Relaxed structures from a DFT study of the reaction GaCl3(g) + H* → GaCl2* + HCl(g) (exchange with a surface group; the two bonds swap partners) at a surface Sn atom next to Ge on H-covered Ge(001)-2×1

They can include metastable forms and reference structures, such as a clean host or a free molecule. Learned potentials proposed many of the starting structures, and made any amorphous part.

A slab (Cl3GaGe111H48Sn), relaxed in r2SCAN+rVV10 with the first 64 atoms held:
164
Lattice="16.001 0 0 0 16.001 0 0 0 27.5" pbc="T T F"
H 2 0.829 6
H 6 0.829 6
H 10.001 0.829 6
H 14.001 0.829 6
H 2 3.171 6
H 6 3.171 6
H 10.001 3.171 6
H 14.001 3.171 6
H 2 4.829 6
H 6 4.829 6
H 10.001 4.829 6
H 14.001 4.829 6
H 2 7.171 6
H 6 7.171 6
H 10.001 7.171 6
H 14.001 7.171 6
H 2 8.83 6
H 6 8.83 6
H 10.001 8.83 6
H 14.001 8.83 6
H 2 11.172 6
H 6 11.172 6
H 10.001 11.172 6
H 14.001 11.172 6
H 2 12.83 6
H 6 12.83 6
H 10.001 12.83 6
H 14.001 12.83 6
H 2 15.172 6
H 6 15.172 6
H 10.001 15.172 6
H 14.001 15.172 6
Ge 2 2 7
Ge 6 2 7
Ge 10.001 2 7
Ge 14.001 2 7
Ge 2 6 7
Ge 6 6 7
Ge 10.001 6 7
Ge 14.001 6 7
Ge 2 10.001 7
Ge 6 10.001 7
Ge 10.001 10.001 7
Ge 14.001 10.001 7
Ge 2 14.001 7
Ge 6 14.001 7
Ge 10.001 14.001 7
Ge 14.001 14.001 7
Ge 0 2 8.414
Ge 4 2 8.414
Ge 8.001 2 8.414
Ge 12.001 2 8.414
Ge 0 6 8.414
Ge 4 6 8.414
Ge 8.001 6 8.414
Ge 12.001 6 8.414
Ge 0 10.001 8.414
Ge 4 10.001 8.414
Ge 8.001 10.001 8.414
Ge 12.001 10.001 8.414
Ge 0 14.001 8.414
Ge 4 14.001 8.414
Ge 8.001 14.001 8.414
Ge 12.001 14.001 8.414
Ge 4.032 0 9.822
Ge 7.967 0 9.823
Ge 12.036 0 9.818
Ge 15.974 0 9.82
Ge 4.028 3.998 9.82
Ge 7.968 4.003 9.828
Ge 12.031 4 9.82
Ge 15.976 3.998 9.817
Ge 4.031 8 9.829
Ge 7.965 8.001 9.829
Ge 12.026 8 9.829
Ge 15.972 8.001 9.822
Ge 4.028 12.003 9.82
Ge 7.968 11.998 9.828
Ge 12.031 12.001 9.82
Ge 15.976 12.003 9.817
Ge 2.002 0 11.15
Ge 10.004 0 11.14
Ge 2.001 4 11.151
Ge 10.003 4.003 11.155
Ge 2 8.001 11.156
Ge 9.992 8 11.165
Ge 2.001 12 11.151
Ge 10.003 11.997 11.155
Ge 5.998 0 11.324
Ge 14.004 0 11.313
Ge 5.991 3.995 11.32
Ge 14.006 3.988 11.301
Ge 6 8 11.338
Ge 14.001 8 11.316
Ge 5.991 12.006 11.32
Ge 14.006 12.012 11.302
Ge 2.002 2 12.512
Ge 10.005 1.996 12.508
Ge 2.003 5.998 12.517
Ge 9.996 6.001 12.538
Ge 2.004 10.003 12.518
Ge 9.996 9.999 12.538
Ge 2.001 14.001 12.512
Ge 10.005 14.005 12.508
Ge 5.995 1.999 12.79
Ge 14.008 1.996 12.773
Ge 5.961 5.988 12.793
Ge 14.015 5.981 12.753
Ge 5.961 10.013 12.792
Ge 14.015 10.019 12.753
Ge 5.995 14.002 12.79
Ge 14.008 14.004 12.773
Ge 0.118 1.999 14.068
Ge 3.876 2.003 14.08
Ge 8.124 1.976 14.066
Ge 11.892 1.992 14.061
Ge 8.075 5.875 14.076
Ge 0.109 5.991 14.057
Ge 3.86 6.004 14.109
Ge 11.919 5.972 14.059
Ge 0.109 10.009 14.058
Ge 3.861 9.997 14.11
Ge 11.92 10.028 14.059
Ge 8.074 10.125 14.076
Ge 0.118 14.002 14.068
Ge 3.876 13.997 14.08
Ge 8.124 14.025 14.066
Ge 11.892 14.007 14.061
Ge 0.748 0 15.331
Ge 3.243 -0.001 15.336
Ge 8.764 0 15.335
Ge 11.258 -0.001 15.331
Ge 0.739 3.998 15.331
Ge 11.267 3.984 15.335
Ge 0.709 8 15.309
Ge 0.739 12.002 15.332
Ge 11.267 12.016 15.335
Ge 8.774 3.933 15.358
Ge 3.233 3.994 15.353
Ge 3.195 8 15.358
Sn 8.846 8 15.361
Ge 11.503 8 15.355
Ge 3.234 12.006 15.353
Ge 8.774 12.067 15.358
H 0.152 7.999 16.743
H 0.205 -0.001 16.77
H 3.776 0 16.779
H 8.223 0 16.774
H 11.801 0 16.77
H 8.238 3.948 16.794
H 0.186 3.998 16.765
H 3.754 3.976 16.796
H 11.811 3.986 16.773
H 3.645 8 16.817
H 12.087 7.999 16.774
H 0.186 12.001 16.767
H 3.755 12.025 16.797
H 11.81 12.016 16.774
H 8.238 12.05 16.794
H 8.382 7.999 17.148
Cl 5.954 6.177 17.34
Cl 5.955 9.817 17.353
Ga 6.896 7.995 18.032
Cl 7.589 7.986 20.047

A slab (Cl3GaGe111H48Sn), relaxed in r2SCAN+rVV10 with the first 64 atoms held:
164
Lattice="16.001 0 0 0 16.001 0 0 0 27.5" pbc="T T F"
H 2 0.829 6
H 6 0.829 6
H 10.001 0.829 6
H 14.001 0.829 6
H 2 3.171 6
H 6 3.171 6
H 10.001 3.171 6
H 14.001 3.171 6
H 2 4.829 6
H 6 4.829 6
H 10.001 4.829 6
H 14.001 4.829 6
H 2 7.171 6
H 6 7.171 6
H 10.001 7.171 6
H 14.001 7.171 6
H 2 8.83 6
H 6 8.83 6
H 10.001 8.83 6
H 14.001 8.83 6
H 2 11.172 6
H 6 11.172 6
H 10.001 11.172 6
H 14.001 11.172 6
H 2 12.83 6
H 6 12.83 6
H 10.001 12.83 6
H 14.001 12.83 6
H 2 15.172 6
H 6 15.172 6
H 10.001 15.172 6
H 14.001 15.172 6
Ge 2 2 7
Ge 6 2 7
Ge 10.001 2 7
Ge 14.001 2 7
Ge 2 6 7
Ge 6 6 7
Ge 10.001 6 7
Ge 14.001 6 7
Ge 2 10.001 7
Ge 6 10.001 7
Ge 10.001 10.001 7
Ge 14.001 10.001 7
Ge 2 14.001 7
Ge 6 14.001 7
Ge 10.001 14.001 7
Ge 14.001 14.001 7
Ge 0 2 8.414
Ge 4 2 8.414
Ge 8.001 2 8.414
Ge 12.001 2 8.414
Ge 0 6 8.414
Ge 4 6 8.414
Ge 8.001 6 8.414
Ge 12.001 6 8.414
Ge 0 10.001 8.414
Ge 4 10.001 8.414
Ge 8.001 10.001 8.414
Ge 12.001 10.001 8.414
Ge 0 14.001 8.414
Ge 4 14.001 8.414
Ge 8.001 14.001 8.414
Ge 12.001 14.001 8.414
Ge 4.03 -0.001 9.821
Ge 7.969 0 9.822
Ge 12.039 -0.001 9.817
Ge 15.973 0 9.821
Ge 4.026 3.999 9.819
Ge 7.971 4.003 9.828
Ge 12.032 4.002 9.824
Ge 15.973 4 9.821
Ge 4.03 7.999 9.827
Ge 7.967 7.999 9.828
Ge 12.026 7.999 9.831
Ge 15.968 7.999 9.824
Ge 4.023 12.004 9.815
Ge 7.971 11.999 9.824
Ge 12.035 12.001 9.82
Ge 15.973 12.003 9.818
Ge 2.001 0.001 11.15
Ge 10.008 -0.002 11.136
Ge 1.998 12.002 11.15
Ge 2 4.002 11.153
Ge 10.005 4.007 11.16
Ge 1.998 7.997 11.154
Ge 9.992 7.992 11.169
Ge 10.006 11.999 11.151
Ge 5.997 0.001 11.317
Ge 14.005 0 11.317
Ge 5.991 3.993 11.315
Ge 14.005 3.995 11.315
Ge 6.001 7.993 11.33
Ge 13.999 7.998 11.325
Ge 5.989 12.015 11.305
Ge 14.006 12.008 11.311
Ge 2.002 2 12.513
Ge 10.012 1.993 12.501
Ge 2.004 5.999 12.523
Ge 1.995 10.001 12.511
Ge 10.008 9.999 12.528
Ge 2.001 14.001 12.513
Ge 10.005 14.005 12.506
Ge 9.992 5.998 12.555
Ge 5.996 1.996 12.782
Ge 14.005 1.997 12.779
Ge 5.969 5.981 12.788
Ge 14.007 5.989 12.781
Ge 5.96 10.019 12.758
Ge 14.012 10.013 12.77
Ge 5.995 14.005 12.782
Ge 14.006 14.003 12.779
Ge 8.126 1.976 14.045
Ge 8.07 10.133 14.031
Ge 0.118 2 14.07
Ge 3.88 2.002 14.077
Ge 11.889 1.998 14.066
Ge 8.068 5.867 14.092
Ge 0.117 5.997 14.074
Ge 3.871 5.997 14.104
Ge 11.903 5.978 14.094
Ge 0.117 10.004 14.072
Ge 3.866 10.001 14.079
Ge 11.91 10.016 14.077
Ge 0.12 14.002 14.073
Ge 3.88 14.001 14.076
Ge 8.121 14.031 14.06
Ge 11.887 14.007 14.065
Ge 0.751 0.001 15.334
Ge 3.247 0.001 15.336
Ge 8.759 0.007 15.327
Ge 11.252 0.002 15.331
Ge 0.746 3.996 15.336
Ge 0.744 8.002 15.332
Ge 0.75 12.002 15.336
Ge 3.245 12.003 15.34
Ge 11.256 12.014 15.337
Ge 8.762 12.063 15.336
Ge 8.762 3.913 15.364
Ge 3.239 3.991 15.353
Ge 11.253 3.978 15.357
Ge 3.24 8.006 15.352
Sn 8.793 8.021 15.36
Ge 11.454 8.005 15.391
H 0.212 0 16.773
H 3.782 0 16.777
H 8.211 0.009 16.763
H 11.79 0 16.772
H 8.199 3.866 16.784
H 0.197 3.992 16.773
H 3.762 3.974 16.796
H 11.801 3.963 16.791
H 0.197 8.006 16.769
H 3.759 8.032 16.794
H 12.036 8.018 16.809
H 0.208 12.001 16.775
H 3.786 11.994 16.779
H 8.206 12.023 16.768
H 11.783 12.017 16.781
H 8.092 8.204 17.052
Cl 6.053 5.956 17.435
Ga 7.681 7.073 18.311
Cl 9.526 5.976 18.514
Cl 7.151 8.407 19.886

A slab (Cl3GaGe111H48Sn), relaxed in r2SCAN+rVV10 with the first 64 atoms held:
164
Lattice="16.001 0 0 0 16.001 0 0 0 27.5" pbc="T T F"
H 2 0.829 6
H 6 0.829 6
H 10.001 0.829 6
H 14.001 0.829 6
H 2 3.171 6
H 6 3.171 6
H 10.001 3.171 6
H 14.001 3.171 6
H 2 4.829 6
H 6 4.829 6
H 10.001 4.829 6
H 14.001 4.829 6
H 2 7.171 6
H 6 7.171 6
H 10.001 7.171 6
H 14.001 7.171 6
H 2 8.83 6
H 6 8.83 6
H 10.001 8.83 6
H 14.001 8.83 6
H 2 11.172 6
H 6 11.172 6
H 10.001 11.172 6
H 14.001 11.172 6
H 2 12.83 6
H 6 12.83 6
H 10.001 12.83 6
H 14.001 12.83 6
H 2 15.172 6
H 6 15.172 6
H 10.001 15.172 6
H 14.001 15.172 6
Ge 2 2 7
Ge 6 2 7
Ge 10.001 2 7
Ge 14.001 2 7
Ge 2 6 7
Ge 6 6 7
Ge 10.001 6 7
Ge 14.001 6 7
Ge 2 10.001 7
Ge 6 10.001 7
Ge 10.001 10.001 7
Ge 14.001 10.001 7
Ge 2 14.001 7
Ge 6 14.001 7
Ge 10.001 14.001 7
Ge 14.001 14.001 7
Ge 0 2 8.414
Ge 4 2 8.414
Ge 8.001 2 8.414
Ge 12.001 2 8.414
Ge 0 6 8.414
Ge 4 6 8.414
Ge 8.001 6 8.414
Ge 12.001 6 8.414
Ge 0 10.001 8.414
Ge 4 10.001 8.414
Ge 8.001 10.001 8.414
Ge 12.001 10.001 8.414
Ge 0 14.001 8.414
Ge 4 14.001 8.414
Ge 8.001 14.001 8.414
Ge 12.001 14.001 8.414
Ge 4.031 0 9.822
Ge 7.97 0 9.822
Ge 12.037 0 9.819
Ge 15.971 0 9.822
Ge 4.025 3.997 9.817
Ge 7.972 4.002 9.825
Ge 12.034 4.001 9.822
Ge 15.972 3.999 9.819
Ge 4.03 8 9.826
Ge 7.97 8.001 9.826
Ge 12.027 8 9.831
Ge 15.967 8.001 9.824
Ge 4.025 12.004 9.816
Ge 7.972 12 9.825
Ge 12.034 12 9.822
Ge 15.972 12.003 9.819
Ge 2.001 0 11.149
Ge 10.006 0 11.141
Ge 1.999 3.999 11.149
Ge 1.999 12.002 11.149
Ge 10.006 4.002 11.154
Ge 1.997 8.001 11.151
Ge 9.993 8 11.169
Ge 10.006 11.999 11.154
Ge 5.999 0 11.318
Ge 14.004 0 11.32
Ge 5.992 3.986 11.306
Ge 14.006 3.994 11.314
Ge 6.003 8.001 11.325
Ge 13.999 8.001 11.327
Ge 5.992 12.015 11.306
Ge 14.007 12.007 11.314
Ge 2.001 1.999 12.513
Ge 10.007 1.996 12.508
Ge 1.996 5.999 12.512
Ge 10.005 5.998 12.538
Ge 1.996 10.002 12.512
Ge 10.005 10.003 12.538
Ge 2.001 14.002 12.513
Ge 10.007 14.005 12.509
Ge 6 1.996 12.783
Ge 14.004 1.998 12.782
Ge 5.97 5.98 12.764
Ge 14.009 5.988 12.777
Ge 5.97 10.022 12.764
Ge 14.009 10.013 12.777
Ge 6 14.005 12.783
Ge 14.004 14.003 12.782
Ge 0.12 2 14.072
Ge 3.882 1.999 14.074
Ge 8.124 1.976 14.062
Ge 11.886 2 14.071
Ge 8.072 5.866 14.055
Ge 0.119 5.997 14.074
Ge 3.871 5.996 14.076
Ge 11.907 5.983 14.086
Ge 0.119 10.004 14.074
Ge 3.871 10.005 14.076
Ge 11.907 10.018 14.087
Ge 8.072 10.135 14.054
Ge 0.12 14.002 14.072
Ge 3.882 14.001 14.074
Ge 8.124 14.025 14.062
Ge 11.886 14.001 14.071
Ge 0.753 0 15.334
Ge 3.248 0 15.335
Ge 8.761 0 15.332
Ge 11.254 0 15.333
Ge 0.751 3.998 15.337
Ge 3.246 3.996 15.339
Ge 0.751 8.001 15.333
Ge 3.249 8 15.336
Ge 0.751 12.003 15.337
Ge 3.246 12.005 15.339
Ge 8.763 3.932 15.358
Ge 11.257 3.987 15.355
Sn 8.789 8.001 15.354
Ge 11.451 8.001 15.388
Ge 11.257 12.014 15.355
Ge 8.763 12.069 15.358
H 0.215 -0.001 16.775
H 3.786 0 16.776
H 8.214 0 16.768
H 11.792 0.001 16.773
H 0.212 3.997 16.776
H 3.786 4.001 16.778
H 8.194 3.95 16.782
H 11.798 3.973 16.792
H 0.215 8 16.774
H 3.789 8.001 16.775
H 12.045 8.001 16.797
H 0.212 12.002 16.776
H 3.786 12.001 16.778
H 8.193 12.05 16.782
H 11.798 12.029 16.792
H 8.053 8 17.033
Cl 9.956 6.181 18.559
Ga 8.804 8.001 18.619
Cl 9.956 9.82 18.559
Cl 7.057 8.001 19.84

A slab (Cl2GaGe111H47Sn), relaxed in r2SCAN+rVV10 with the first 64 atoms held:
162
Lattice="16.001 0 0 0 16.001 0 0 0 27.5" pbc="T T F"
H 2 0.829 6
H 6 0.829 6
H 10.001 0.829 6
H 14.001 0.829 6
H 2 3.171 6
H 6 3.171 6
H 10.001 3.171 6
H 14.001 3.171 6
H 2 4.829 6
H 6 4.829 6
H 10.001 4.829 6
H 14.001 4.829 6
H 2 7.171 6
H 6 7.171 6
H 10.001 7.171 6
H 14.001 7.171 6
H 2 8.83 6
H 6 8.83 6
H 10.001 8.83 6
H 14.001 8.83 6
H 2 11.172 6
H 6 11.172 6
H 10.001 11.172 6
H 14.001 11.172 6
H 2 12.83 6
H 6 12.83 6
H 10.001 12.83 6
H 14.001 12.83 6
H 2 15.172 6
H 6 15.172 6
H 10.001 15.172 6
H 14.001 15.172 6
Ge 2 2 7
Ge 6 2 7
Ge 10.001 2 7
Ge 14.001 2 7
Ge 2 6 7
Ge 6 6 7
Ge 10.001 6 7
Ge 14.001 6 7
Ge 2 10.001 7
Ge 6 10.001 7
Ge 10.001 10.001 7
Ge 14.001 10.001 7
Ge 2 14.001 7
Ge 6 14.001 7
Ge 10.001 14.001 7
Ge 14.001 14.001 7
Ge 0 2 8.414
Ge 4 2 8.414
Ge 8.001 2 8.414
Ge 12.001 2 8.414
Ge 0 6 8.414
Ge 4 6 8.414
Ge 8.001 6 8.414
Ge 12.001 6 8.414
Ge 0 10.001 8.414
Ge 4 10.001 8.414
Ge 8.001 10.001 8.414
Ge 12.001 10.001 8.414
Ge 0 14.001 8.414
Ge 4 14.001 8.414
Ge 8.001 14.001 8.414
Ge 12.001 14.001 8.414
Ge 4.031 0 9.821
Ge 7.969 0 9.822
Ge 12.036 0 9.82
Ge 15.971 0 9.822
Ge 4.027 3.998 9.818
Ge 7.972 4.002 9.824
Ge 12.032 4 9.822
Ge 15.971 3.999 9.82
Ge 4.031 8 9.824
Ge 7.968 8.001 9.824
Ge 12.028 8 9.828
Ge 15.969 8.001 9.823
Ge 4.027 12.003 9.818
Ge 7.972 12 9.825
Ge 12.034 12.001 9.821
Ge 15.972 12.001 9.821
Ge 2.001 -0.001 11.15
Ge 10.004 0.001 11.142
Ge 1.999 3.998 11.149
Ge 10.004 4.005 11.156
Ge 1.999 8.002 11.152
Ge 9.994 8.002 11.159
Ge 2.001 12 11.151
Ge 10.007 11.999 11.153
Ge 5.998 -0.001 11.318
Ge 14.003 -0.001 11.32
Ge 5.995 3.991 11.31
Ge 14.003 3.995 11.316
Ge 6.001 8.003 11.324
Ge 14 8.001 11.324
Ge 5.993 12.01 11.31
Ge 14.004 12.004 11.316
Ge 2.001 1.999 12.512
Ge 10.004 1.997 12.509
Ge 1.996 5.999 12.511
Ge 10.001 6.006 12.531
Ge 2.003 10.001 12.517
Ge 10 10 12.527
Ge 2.002 14 12.514
Ge 10.004 14.005 12.508
Ge 5.998 1.997 12.781
Ge 14.004 1.999 12.782
Ge 5.979 5.987 12.769
Ge 14.006 5.993 12.778
Ge 5.979 10.017 12.771
Ge 14.007 10.008 12.78
Ge 5.998 14.004 12.782
Ge 14.005 14.001 12.782
Ge 8.088 10.085 14.05
Ge 0.12 1.999 14.072
Ge 3.882 1.998 14.073
Ge 8.12 1.979 14.064
Ge 11.885 1.996 14.07
Ge 8.087 5.914 14.055
Ge 0.118 5.998 14.073
Ge 3.874 5.997 14.073
Ge 11.896 5.988 14.08
Ge 0.121 10.003 14.075
Ge 3.88 10.002 14.084
Ge 11.895 10.012 14.078
Ge 0.12 14 14.073
Ge 3.882 13.998 14.076
Ge 8.12 14.023 14.064
Ge 11.885 14.004 14.068
Ge 0.753 -0.001 15.334
Ge 8.757 0 15.334
Ge 11.251 -0.001 15.335
Ge 0.752 3.998 15.335
Ge 3.247 3.997 15.335
Ge 8.751 3.954 15.338
Ge 11.246 3.989 15.34
Ge 0.753 7.999 15.332
Ge 3.249 7.997 15.339
Ge 0.755 12.002 15.338
Ge 3.251 12.001 15.346
Ge 8.749 12.044 15.333
Ge 11.244 12.011 15.337
Ge 3.249 15.999 15.335
Ge 11.403 7.999 15.382
Sn 8.732 8.007 15.489
H 0.215 -0.001 16.775
H 3.785 0.001 16.776
H 8.213 0 16.772
H 11.79 0 16.775
H 0.214 3.998 16.775
H 3.785 4.002 16.776
H 8.203 3.979 16.773
H 11.779 3.988 16.783
H 0.214 7.997 16.773
H 3.78 7.988 16.781
H 12.041 8.002 16.781
H 0.211 12.002 16.776
H 3.787 12.003 16.786
H 8.205 12.019 16.769
H 11.779 12.016 16.779
Ga 7.56 8.085 17.791
Cl 6.136 9.641 18.221
Cl 7.756 6.649 19.367
